DFT results

Calculations on SrAu2AgGe [Imm2] with BEEF-vdW yield a D(E) averaged from about 0.2 eV below to about 0.2 eV above EF of 0.448 states/eV per atom.

With LDA, we obtain for orthorhombic NiGe [Pnma] (-3% biaxial strain in the (001) plane, other dimensions held) a D(E) averaged from about 0.2 eV below to about 0.2 eV above EF of 0.321 states/eV per atom.